RuH(PF2)(PF3)* → RuH(PF3)* + PF2* on Ru(0001) | harmonic transition-state theory on r2SCAN+rVV10//rev-vdW-DF2 (remark: the same calculation in rev-vdW-DF2 missed its lab check on barriers; a bond is so stretched that an adsorbate may be little more than its pieces; a ligand is bound by another atom than usual; the barrier may be too low, as DFT didn't follow the whole path; an earlier saddle may be higher) | log10 k_b (s⁻¹ per site, unit coverages) at 300 °C: 4.6